crystal  case  functional  remark  result
elementary step Si₃H₈* + I* → SiH₃SiH₂SiH₂* + HI* on HfSi(210) with Si termination (b < c < a setting)  -  rev-vdW-DF2  -  Si-H distance in the transition state (breaking bond) 2.17 Å; H-I distance in the transition state (forming bond) 1.80 Å; magnitude of the transition state's imaginary frequency (rigid slab) 357 cm-1; net Bader charge on the adsorbate in the transition state -1.25 e; zero-point correction to the forward barrier -0.10 eV
SiH₄* + Br* → SiH₃* + HBr* on Si-terminated Mo₅Si₃(110)  -  rev-vdW-DF2  -  Si-H distance in the transition state (breaking bond) 2.05 Å; H-Br distance in the transition state (forming bond) 1.67 Å; magnitude of the transition state's imaginary frequency (rigid slab) 619 cm-1; net Bader charge on the adsorbate in the transition state -0.45 e; zero-point correction to the forward barrier -0.11 eV
bond scission in SiH₂Cl₂* yielding SiHCl₂* + H* on Si-terminated TaSi₂(10-12) after adsorption of an additional 11.8 Si atoms nm⁻²  1.53 nm² cell  rev-vdW-DF2  -  Si-H distance in the transition state (breaking bond) 1.58 Å; magnitude of the transition state's imaginary frequency (rigid slab) 288 cm-1; net Bader charge on the adsorbate in the transition state -0.22 e; zero-point correction to the forward barrier -0.07 eV
surface reaction SiH₃Cl(ads) → SiH₂Cl(ads) + H(ads) on NiSi(111) (Ni/Si termination, Ni precoverage 7.8 nm⁻²)  1.16 nm² cell  rev-vdW-DF2  the saddle is mainly another motion than the bond's breaking  Si-H distance in the transition state (breaking bond) 1.76 Å; magnitude of the transition state's imaginary frequency (rigid slab) 205 cm-1; net Bader charge on the adsorbate in the transition state -0.16 e; zero-point correction to the forward barrier -0.03 eV
SiHCl₃(a) → SiCl₃(a) + H(a) on Si-terminated NbSi₂(10-12) predosed to a coverage of 16.3 F atoms/nm²  1.53 nm² cell  rev-vdW-DF2  the layer has a lower arrangement that the search missed; the barrier may be too high, as the path starts above the reactants' lowest state; the surface itself rearranges; the layer rearranges into a higher form than its reference, and a lower one may exist; may include a further rebuilding of the surface  Si-H distance in the transition state (breaking bond) 2.15 Å; magnitude of the transition state's imaginary frequency (rigid slab) 780 cm-1; net Bader charge on the adsorbate in the transition state -0.15 e; zero-point correction to the forward barrier -0.10 eV